GaAs (gallium monoarsenide) in F-43m, no. 216, silicon on the arsenic site at the undissociated screw dislocation, Burgers vector 1/2⟨110⟩, line along ⟨110⟩, core structure: glide set, reconstructed with a double period, one defect per 16.0 Å of line by DFT (r2SCAN) (remark: this method missed its lab check in Si) -> dislocation binding energy for a Fermi level 0.14 eV above the valence band maximum, positive if attractive 0.63 eV, dislocation binding energy for a Fermi level 0.79 eV above the valence band maximum, positive if attractive 0.50 eV
S-doped AlP (F-43m, 6.25% of P sites substituted, 1.5×10²¹ cm⁻³), periodic dopants in the neutral charge state, lattice vectors of the r2SCAN-relaxed undoped host, spin-orbit effects omitted by DFT (r2SCAN) (remark: not checked against measurements) -> shift of the lowest split CBM level upon doping -0.193 eV, spectral weight of the lowest sublevel of the split CBM 33 %, shift with doping of the next-to-lowest level of the split conduction band minimum (CBM) 0.000 eV, spectral weight of the second-lowest CBM-derived level 67 %
gallium zinc oxide (amorphous, 1 Ga per 1 Zn), O atom (bonded to 2 Ga and 1 Zn; 1.99 Å from the defect) at an O vacancy (charge +2; the missing O was bonded to 2 Ga and 1 Zn; nearest metals Zn at 2.1 Å, Ga at 2.1 Å, Ga at 2.5 Å, Ga at 3.1 Å and Ga at 3.7 Å) by DFT (r2SCAN) (remark: not checked against measurements; a learned potential made the glass; includes a lasting rearrangement of the glass; without the cell's charged background, about 0.2 eV higher per unit of positive charge; with the core hole its sign may differ) -> initial-state ΔBE(O 1s) vs. the O mean in the defect-free film 0.07 eV, initial-state O 1s core-level binding energy shift relative to the same atom in the defect-free structure 0.17 eV
reactant complex of the gas-phase oxidative addition RhCp(CO) + PH3 → RhH(PH2)Cp(CO), multiplicity: singlet by ωB97M-V//ωB97X-D3(BJ) (remark: not checked against measurements) -> enthalpy minus the summed enthalpies of the isolated reactants, all at 298 K -187.8 kJ mol⁻¹
gallium zinc oxide (amorphous, 5 Ga per 1 Zn), Ga atom (bonded to 4 O; 3.41 Å from the defect) at an O vacancy with one H 2.2 Å away (charge -1; as H on metal; the missing O was bonded to 2 Ga and 1 Zn; the metals nearest to the vacant site are Ga at 1.6 Å, Ga at 1.7 Å, Zn at 2.4 Å, Ga at 3.0 Å and Ga at 3.1 Å) by LAK on r²SCAN geometries (remark: such values missed their lab check; a learned potential made the glass; metals trap two of the electrons) -> quadrupole interaction constant C_Q of the ⁷¹Ga nucleus 10.9 MHz
SnO2(110) (rutile), hydroxylated, with 4.7 terminal OH/nm² and 4.7 bridging OH/nm², C atom (in CH3Ga; bonded to 3 H and Ga) of the adsorbed product of the step O-H* + O-GaMe2* → (O)2GaMe* + CH4 (earlier: GaMe3 binds at O-H and loses Me as CH4), coverage 0.78 × 10¹⁴ cm⁻² by r²SCAN on r²SCAN+rVV10 geometries (remark: the product may have lower forms) -> ground-state q_Bader(C) -0.38 e, Bader charge on core-ionised C, counting the hole's positive charge -1.21 e, Bader electrons gained by the adsorbate upon core-hole creation (overestimates the charge transfer) 0.23
Al2O3/GaN(0001), added O atom (bonded to 3 Ga at 1.92 to 1.93 Å; 1.2 Å into the GaN from the interface at the N face (000-1) of GaN) at an N dangling bond (backed by three Ga) with O in place of the N (charge 0; 1.2 Å into the GaN from the interface at the N face (000-1) of GaN) in a stack by hybrid DFT (HSE06) (remark: one small model of the interface; the glass has partly ordered) -> ground-state intrinsic atomic orbital (IAO) charge on the oxygen atom -0.74 e
second transition state in the aqueous cleavage of the Si-O bond of Si(OH)3-OCH3 (a cluster model of deposited SiO2) by water (helped by H3PO4), 3 further explicit waters, etchant at 1 mol/L, associative path; at this point: Si-O breaks and H transfer by ωB97M-V/SMD//B3LYP-D4 -> WBI(Si–O_leaving) 0.37, intrinsic atomic orbital (IAO) charge on the Si center 1.88 e, IAO charge on the leaving O -0.56 e
monoclinic hafnium(IV) oxide in P2_1/c, no. 14, Ba_{Hf}–F_{i} complex, net charge -3, at the O lattice position having 3 Hf atoms 2.04 to 2.14 Å away by DFT (r2SCAN) -> O Bader charge (one atom, 1.3 Å from the defect center) -1.28 e, Hf Bader charge (one atom, 2.2 Å from the defect center) 2.63 e, Hf Bader charge (one atom, 2.4 Å from the defect center) 2.61 e, O Bader charge (one atom, 2.7 Å from the defect center) -1.28 e, mean Bader charge on 2 O atoms at 2.9 Å from the defect centre -1.33 e, q_Bader(O) for one atom 3.0 Å from the defect center (lower of 2 distinct values at this distance) -1.35 e
bare Mo(110) surface, band of the bend of OH bonded to three Mo (the higher in wavenumber of 2 such; one mode per cell) at the reacting site after the step H2O → OH* + H* (H2O dissociates at a bond to H), cell area 1.1 nm² by r²SCAN+rVV10 (remark: such values missed their lab check in r2SCAN+rVV10; the product may have lower forms) -> harmonic frequency ω 601 cm^-1, harmonic frequency of the deuterated isotopologue (D replacing H) 459 cm^-1
interstitial H near the nitrided SiO2/4H-SiC(11-20) interface, in 4H-SiC at 3.7 Å from interface 1, charge-dependent bonding: 1 C + 1 Si (+1), 3 Si (-1) by hybrid DFT (HSE06) (remark: one site in one model) -> spin-only total magnetic moment of the supercell, charge state -1 0.00 μ_B, shortest bond length of the H atom, to Si, charge state -1 1.748 Å, intrinsic atomic orbital (IAO) partial charge of H in charge state -1 -0.29 e
adsorbed HCOOH on Ru(0001) (cyclopentadienyl precoverage 1.3 nm⁻²), surface cell area 1.59 nm² by r²SCAN+rVV10//rev-vdW-DF2 (remark: the same calculation in rev-vdW-DF2 missed its lab check on clean surfaces) -> ΔE_ads (negative for stable adsorption) -1.01 eV
excess Ni atom in non-crystalline Zn2SiO4, +3 charge state, Fermi level at the middle of the gap, averaged over supercells using the most stable site in each by DD-PBE0 on r²SCAN geometries (remark: not checked against measurements; a learned potential made the glass) -> solution energy referenced to the isolated Ni atom -3.17 eV
ordered Hf0.5Zr0.5O2 in Pc, no. 7, N_{O}–Ta_{Hf} complex, polar orthorhombic phase, Hf and Zr in alternate (001) planes, charge 0, on the O site with 2 Hf at 2.13 to 2.25 Å and 2 Zr at 2.13 to 2.26 Å, atom: N with 1 Ta at 1.97 Å, 2 Zr at 2.12 to 2.23 Å, 1 Hf at 2.25 Å and 2 O at 2.50 to 2.51 Å, part of the defect by PBEsol ΔSCF on r²SCAN geometries (remark: such values missed their lab check) -> N 1s core-level shift with respect to N_O in the -1 charge state 0.52 eV
V_O + N near the HfO2/GaN(0001) interface, 0.8 Å into amorphous HfO2 from interface 1 (Ga face, (0001), of GaN) by hybrid DFT (HSE06) (remark: one site in one model; not checked against measurements) -> binding energy with respect to atomic N (positive = exothermic binding), q = -1 → -1 8.30 eV
CH3CHOH* on Pt(111) by rev-vdW-DF2 (remark: this method missed its lab check) -> energy of formation from CH4(g), H2O(g) and H2(g) 1.15 eV
tetragonal (P42/nmc) ZrO2 co-doped with 6.25 at.% Ca and 6.25 at.% W (cation basis), fully relaxed Zr28Ca2W2O64 supercell, one special quasi-random structure by DFT (LDA) (remark: the same calculation in r2SCAN+rVV10 missed its lab check) -> energy above the polar orthorhombic phase (Pca2_1) -11.9 meV per formula unit
amorphous AlOF, ligand transfer F* + HCOOH → HCOO* + HF, which hands HCOO to a top Al atom (originally bonded to 4 F and 2 O), 1.39 nm² cell by rev-vdW-DF2//r²SCAN+rVV10 (remark: not checked against measurements; one site of one small amorphous model; other bonds change too; the product has a lower form; the starting site has a lower form) -> energy of the separated products relative to the separated reactants 1.31 eV, desorption energy of the product molecule 1.47 eV
indium gallium oxide (amorphous, 3 In per 1 Ga), In atom (bonded to 6 O; 3.01 Å from the defect) at an O vacancy holding two H (charge +2; as one H on metal and a hydroxyl; the missing O was bonded to 2 In and 2 Ga; nearest metals Ga at 1.8 Å, In at 2.4 Å, Ga at 2.4 Å, In at 2.4 Å and Ga at 3.4 Å) by HSE06 on r²SCAN geometries (remark: such values missed their lab check, which had only other elements; a learned potential made the glass; the sign means little, as η is near 1) -> C_Q (e²qQ/h) of ¹¹⁵In 358 MHz
cubic diamond (carbon), Be_{C}–H_{i} complex, spin magnetic moments of 1 and 0 μB in charge states 0 and -1, respectively by DFT (r2SCAN) (remark: such values missed their lab check) -> emission bandwidth at 0 K for electron capture by a center of charge 0 0.44 eV
4H-carborundum, B_{C}–Mg_{Si} complex, 4H polytype, charge -2, spin 1/2, on the quasi-cubic site of C and the quasi-cubic site of Si, about C3v symmetry, nucleus: Si with 1 B at 1.89 Å and 3 C at 1.89 to 1.92 Å, 1.89 Å from the atom with the most spin, mean of 3 alike by hybrid DFT (HSE06) (remark: the isotropic part lacks core polarization) -> smallest-magnitude principal value of the ²⁹Si hyperfine tensor 26.6 MHz, ²⁹Si A-tensor principal component of second-largest magnitude 28.9 MHz, largest-magnitude principal component of A(²⁹Si) 32.2 MHz
atomistic model 2 of the all-amorphous SiO2-on-InGaZnO4 stack, Zn atom (bonded to 3 O at 1.93 to 2.09 Å and 1 N at 1.95 Å; bonded to the added N; 1.4 Å into the amorphous InGaZnO4 from the interface) at an O vacancy with added N (charge -1; 2.2 Å into the amorphous InGaZnO4 from the interface) in a stack by r²SCAN ΔSCF on HSE06 geometries (remark: atoms' shifts narrowly missed their lab check; one small model of the interface; includes a wider rearrangement of the stack) -> change in the same atom's Zn 2p binding energy on introducing the defect -0.56 eV
RuCl(CO)3* dissociation into RuCl(CO)2* and CO* on the Al/Ru-terminated RuAl(110) surface by harmonic transition-state theory on optB88-vdW//rev-vdW-DF2 (remark: the same calculation in rev-vdW-DF2 missed its lab check on barriers) -> log₁₀ of the forward rate constant kf (s⁻¹) at 200 °C 12.5, log₁₀ of the forward rate constant kf (s⁻¹) at 300 °C 12.6, log₁₀ of the forward rate constant kf (s⁻¹) at 400 °C 12.7, log10 of the site-normalized backward rate constant in s⁻¹ at unit coverages, 300 °C 9.9
TiBr3Cl + HCl → TiBr2Cl2 + HBr (gas-phase protonolysis) by transition-state theory with Eckart tunneling on ωB97M-V//ωB97X-D3(BJ) (remark: this method missed its lab check on rates) -> log10(k∞/k_coll) at 100 °C -12.1, log10(k∞/k_coll) at 200 °C -10.2, log10(k∞/k_coll) at 300 °C -9.0, log10(k∞/k_coll) at 400 °C -8.1